{"formula": "AlN", "sg": "P63mc", "case": "Ge on N's site at the I2 stacking fault on (0001), charge -1", "xc": "PBEsol on r2SCAN geometries", "remark": "not checked against measurements", "dopant segregation energy at the site closest to the fault plane, taken from the side of the polar fault with the lower dopant energy, negative values meaning segregation is favored [eV]": -0.011, "dopant segregation energy at the most favorable site near the fault, taken from the side of the polar fault with the lower dopant energy, negative values meaning segregation is favored [eV]": -0.155}
{"formula": "zinc telluride", "sg": "F-43m, cubic", "case": "He in an interstitial site at the coherent twin boundary with (111) twin plane, rotation twin, q = 0", "xc": "r²SCAN", "remark": "not checked against measurements", "segregation energy at the lowest-energy site in the fault (negative = bound) [eV]": -0.099}
{"formula": "carborundum", "sg": "F-43m, cubic", "case": "thallium on a silicon site at a coherent twin boundary (CTB) on (111), rotation twin, q = -1", "xc": "r²SCAN", "remark": "not checked against measurements", "dopant segregation energy at the site closest to the fault plane, taken from the side of the polar fault with the lower dopant energy, negative values meaning segregation is favored [eV]": -0.020}
{"formula": "indium monophosphide", "sg": "F-43m, cubic", "case": "bismuth on a phosphorus site at a coherent twin boundary (CTB) on (111), rotation twin, q = 0", "xc": "r2SCAN (VASP)", "remark": "not checked against measurements", "ΔE_seg (site adjacent to the fault plane, nearest position, negative = segregation favored) [eV]": -0.009}
{"formula": "one oxygen atom incorporated on the nickel sublattice of NiSi at 0.5 Å below the Ni/Si-terminated (111) face", "case": "O relaxes to an off-site position, axes chosen so that b < a < c", "xc": "RPBE on rescaled rev-vdW-DF2 geometries", "remark": "the same calculation in rev-vdW-DF2 missed its lab check on pure metals; reference state: a whole plane shifted sideways, so it may depend on the slab's size", "seg. energy (ref. like site at depth 4.0 Å, negative favors this site) [eV]": -1.92}
{"formula": "one fluorine atom incorporated on the cobalt sublattice of CoSi at 0.1 Å below the Co/Si-terminated (100) face", "case": "structural relaxation displaces fluorine from the site", "xc": "RPBE on rescaled rev-vdW-DF2 geometries", "remark": "the same calculation in rev-vdW-DF2 missed its lab check on pure metals; metastable, as the impurity lies lower away from the site", "seg. energy (ref. like site at depth 4.3 Å, negative favors this site) [eV]": -3.93}
{"formula": "cadmium(II) telluride", "sg": "F-43m, cubic", "case": "mercury on a cadmium site at a coherent twin boundary (CTB) on (111), rotation twin, q = 0", "xc": "PBEsol on r2SCAN geometries", "remark": "not checked against measurements", "ΔE_seg (site adjacent to the fault plane, nearest position, negative = segregation favored) [eV]": 0.002, "E_seg at the most stable site near the fault, negative for binding [eV]": 0.001}
{"formula": "elemental ruthenium", "sg": "P63/mmc, hexagonal", "case": "Be_Ru at the (0001) I1 stacking fault", "xc": "PBEsol on r2SCAN geometries", "remark": "not checked against measurements; the reference site may not be converged", "ΔE_seg (site adjacent to the fault plane, nearest position, negative = segregation favored) [eV]": -0.129, "E_seg at the most stable site near the fault, negative for binding [eV]": -0.162}
{"formula": "W", "sg": "Im-3m", "case": "Cd on W's site at the coherent twin boundary on (112)", "xc": "RPBE on r2SCAN geometries", "remark": "not checked against measurements", "ΔE_seg (site adjacent to the fault plane, nearest position, negative = segregation favored) [eV]": -0.143, "E_seg at the most stable site near the fault, negative for binding [eV]": -0.394}
{"formula": "columbium", "sg": "Im-3m, cubic", "case": "Bi substituting for Nb at the unstable stacking fault for 1/2[1-11] slip on (110)", "xc": "PBEsol on r2SCAN geometries", "remark": "not checked against measurements", "ΔE_seg (site adjacent to the fault plane, nearest position, negative = segregation favored) [eV]": -0.051}
{"formula": "gallium monophosphide", "sg": "F-43m, cubic", "case": "Sn substituting for P at the (110) antiphase boundary, translated along the interface relative to the ideal geometry, total charge -1", "xc": "PBEsol on rescaled r2SCAN geometries (VASP)", "remark": "not checked against measurements; the reference site may not be converged", "ΔE_seg (site adjacent to the fault plane, nearest position, negative = segregation favored) [eV]": -0.501}
{"formula": "germanium", "sg": "Fd-3m, cubic", "case": "interstitial Fe at the (111) extrinsic stacking fault, in the q = 0 charge state", "xc": "HSE06 on r2SCAN geometries (VASP)", "remark": "not checked against measurements; the reference site may not be converged", "segregation energy at the most favorable site in or next to the fault (negative if bound) [eV]": -0.040}
{"formula": "gallium mononitride", "sg": "P63mc, hexagonal", "case": "Al_Ga at the PSF on the (11-20) plane, shift vector 1/2[1-101], supercell charge 0", "xc": "HSE06 on r2SCAN geometries", "remark": "not checked against measurements", "ΔE_seg (site adjacent to the fault plane, nearest position, negative = segregation favored) [eV]": 0.009, "E_seg at the most stable site near the fault, negative for binding [eV]": -0.054}
{"formula": "Al3Sc", "sg": "Pm-3m", "case": "Mo on Sc's site at the antiphase boundary on (111), with a shift of 1/2[1-10]", "xc": "PBEsol on rescaled r2SCAN geometries (VASP)", "remark": "not checked against measurements; the reference site may not be converged", "ΔE_seg (site adjacent to the fault plane, nearest position, negative = segregation favored) [eV]": -0.762}
{"formula": "substitutional Mg on the Si site 3.1 Å below the Ni-terminated δ-Ni2Si(100) surface", "case": "b < a < c setting", "xc": "RPBE on rescaled rev-vdW-DF2 geometries", "remark": "the same calculation in rev-vdW-DF2 missed its lab check on pure metals", "seg. energy (ref. like site at depth 3.5 Å, negative favors this site) [eV]": 0.10}
{"formula": "gold", "sg": "Fm-3m, cubic", "case": "W_Au at the (111) intrinsic stacking fault", "xc": "RPBE on r2SCAN geometries", "remark": "not checked against measurements", "ΔE_seg (site adjacent to the fault plane, nearest position, negative = segregation favored) [eV]": 0.094, "E_seg at the most stable site near the fault, negative for binding [eV]": 0.011}